[r²SCAN+DMFT at 600 K] TcMo3Ba4O12 (Im-3m), double counting: following, bands: r2scan, kelvin: 600: magnetic-ion share of the DMFT DOS at the gap edge where that share is smaller (0 if gapless or if a wide band sets the gap) = 0.00 %
[the learned potential PET-MAD, at its own relaxed structure and not DFT's] Cu2Ge2O5 (C2): mean atomic volume of the MLFF-optimized structure = 10.48 Å³ per atom, MLIP formation energy (MLIP-relaxed structures) = -1.254 eV per atom, MLIP energy above competing phases (MLIP-relaxed structures) = 123 meV atom⁻¹